Al5PAs2Sb2 in Cm, neutral Al vacancy (next to 1 As, 1 P and 2 Sb), 30-atom cell, from the pure elements / LDA (remark: doubtful: it includes the strain energy of another functional's geometry) / ΔE_f 3.5 eV
monoclinic ZrO₂, (010) face, 5.2 Å film / LDA / conduction band minimum below the vacuum level 1.5 eV [experiment: ZrO2 (phase not stated): electron affinity = 2.4 eV]